According to r2SCAN+rVV10, the neutral Se vacancy (V_Se) in defect chalcopyrite ZnIn2Se4 (Se-rich) has a defect formation energy without geometry optimisation of 3.30 eV and a net moment change of 0.0 μ_B.
According to r2SCAN with HSE06 band edges, the Cu vacancy (V_Cu) in CuGeAsS [R3m, No. 160] (in the growth that favours it most) has a defect formation energy at mid-gap of 0.57 eV.
At the r2SCAN+rVV10 level, chalcopyrite CdGeAs2 [I-42d] shows an E_form of -0.1 eV atom⁻¹. In the lab, it shows a formation enthalpy of -64.8 kJ/mol, or -0.168 eV/atom.
At the r2SCAN with HSE06 band edges level, a Ho dopant on a Pb site in beta-lead(II) tellurite shows a number of unpaired electrons outside 4f shells in charge state +1 of 0.00, a number of unpaired electrons outside 4f shells in charge state 0 of 1 and a number of unpaired electrons outside 4f shells in charge state -1 of 0.00.
According to r2SCAN with HSE06 band edges, a Sn-for-In substitution (Sn_In) in AgInW2O8 [P2/c, No. 13] (in the growth that favours it most) (remark: further charges may be stable) has a defect formation energy at mid-gap of 0.79 eV.
According to DFT (r2SCAN), a dilute O-for-P substitution (O_P) in NbVP [Pnma, No. 62] has a ΔH_soln (at solute saturation) of 2.30 eV and a misfit volume ΔV of -2.5 Å³ per solute atom.
At the DFT (r2SCAN) level, the (110) surface of Ag2HgSiS4 [I-42m, No. 121] (a half layer of Ag termination above S, from the bulk band edges) shows a CBM depth below vacuum of 5.5 eV.
According to DFT (r2SCAN), a F–P defect pair (F_i–P_Si) in zinc-blende Si0.5Ge0.5 (an ordered alloy) (remark: P_Si–F_i(+2) can rearrange into a lower defect) has a metastable (+2/+1) double donor level above the valence band of 0.11 eV.
According to r2SCAN+rVV10 with HSE06 band edges, S vacancy in Si2Se3S [Cm] has a FWHM at 300 K of the luminescence from hole capture by a centre of charge -1 of 0.40 eV.
At the r2SCAN with HSE06 band edges level, a Zr-for-Sc substitution (Zr_Sc) in xenotime-type ScPO4 shows a (+1/0) donor level above the valence band of 5.55 eV and a (+1/0) donor level below the conduction band of 1.14 eV.
At the hybrid DFT (HSE06) level, a Sr antisite on the Sb site (Sr_Sb) in SrSbS2F [P-1, No. 2] (site 2i at 0.27 0.6 0.63) shows a (+1/−1) transition level above the valence band of 1.43 eV and a (+1/−1) transition level below the conduction band of 0.63 eV.
According to hybrid DFT (HSE06), a La-for-Ge substitution (La_Ge) in ordered GeSe0.75S0.25 [P-1, No. 2] (site 2i at 0.24 0.87 0.38) (remark: further charges may be stable) has a (+1/0) donor level above the valence band of 1.45 eV and a (+1/0) donor level below the conduction band of 0.01 eV.
At the DFT (r2SCAN) level, the (010) surface of Ca4GeN4 [P-1, No. 2] (Ca termination above Ca and N, from the bulk band edges) (remark: The ionisation energy lies outside the usual range, so it may be wrong) shows a CBM depth below vacuum of -0.3 eV.
At the hybrid DFT (HSE06) level, the (11-1) surface of ZrSi2O6 [C2/c, No. 15] (O termination above Si, from the bulk band edges) shows a CBM depth below vacuum of 2.7 eV.
At the hybrid DFT (HSE06) level, N on O's site next to Sr on La's site in hexagonal La2O3 [P-3m1] shows a total magnetic moment in charge state +3 of 1 μ_B, a total magnetic moment in charge state -1 of 1 μ_B and a total magnetic moment in charge state -2 of 0 μ_B.
According to r2SCAN with HSE06 band edges, a Li-for-Sr substitution (Li_Sr) in Sr2Ge3O8 [C2/m, No. 12] has a number of unpaired spins in charge state +2 of 1, a number of unpaired spins in charge state +1 of 0.00, a number of unpaired spins in charge state 0 of 1 and a number of unpaired spins in charge state -1 of 0.00.
At the r2SCAN with HSE06 band edges level, a Zr-for-Er substitution (Zr_Er) in Er2HfS5 [Pnma, No. 62] (remark: further charges may be stable) shows an E_ZPL (hole capture, initial charge 0) of 1.61 eV, a reorganization energy for hole capture by the q = 0 defect of 0.23 eV, an average phonon energy for hole capture in charge state 0 of 29 meV, a lower bound to the Huang-Rhys S factor for hole capture at a centre in charge state 0 of 7.7, a classical NMP hole-capture barrier (initial charge state 0) of 2.08 eV and a luminescence peak if a centre of charge 0 captures a hole radiatively of 1.38 eV.
At the r2SCAN+rVV10 level, the (001) surface of YSc2In3Se6 [C2/m, No. 12] (a half layer of In termination above 3 Se, from the bulk band edges) shows an ionisation energy of 3.7 eV.
According to r2SCAN with HSE06 band edges, a Ti-for-Nb substitution (Ti_Nb) in monoclinic SrNb2O6 (site 4e at 0.48 0.03 0.36) has a zero-phonon energy for electron capture at a centre of charge 0 of 3.37 eV, a reorganization energy for electron capture by the q = 0 defect of 1.23 eV, a mean energy of the phonons coupled to electron capture by a center of charge 0 of 57 meV, a Huang–Rhys factor S (lower bound, electron capture, q = 0) of 21.5, a classical activation energy for non-radiative electron capture by a centre of charge 0 of 0.93 eV and an emission peak energy for radiative electron capture in charge state 0 of 2.14 eV.
According to DFT (r2SCAN), the (11-1) surface of K3CaHP2O8 [C2/m] (ending in half a plane of K over O) has a γ_surf of 0.5 J/m2.
At the r2SCAN+U level, the (001) surface of Ba4Mn3O10 [Cmce, No. 64] (a half layer of O termination above BaMnO2, Ba, 2 O, Mn, 2 O, Ba, BaMnO2, 2 O and Mn) shows an occupied surface-state level above the bulk VBM of 0.66 eV, a depth of empty surface states below the conduction band minimum of 0.20 eV and a mean tensile surface stress (τ11 + τ22)/2 of 0.2 N/m.
According to r2SCAN+rVV10, the (110) surface of ordered Hg0.5Cd0.5Te [Pmn2_1, No. 31] (HgCdTe2 termination above HgCdTe2) has a mean tensile surface stress (τ11 + τ22)/2 of 0.2 N/m.
At the r2SCAN+rVV10 with HSE06 band edges level, an In-for-Cd substitution (In_Cd) in ordered Cd0.2Zn0.8Te0.8S0.2 [Imm2, No. 44] (in the growth that favours it most) shows a defect formation energy at the valence band maximum (q = +1) of -0.58 eV and a defect formation energy at the valence band maximum (q = -1) of 2.59 eV.
According to r2SCAN with HSE06 band edges, the Si vacancy (V_Si) in Ca3In2Si3O12 garnet (in the growth that favours it most) (remark: further charges may be stable) has a defect formation energy at the valence band maximum (q = -2) of 12.40 eV, a defect formation energy at the valence band maximum (q = -3) of 15.23 eV and a defect formation energy at the valence band maximum (q = -4) of 19.28 eV.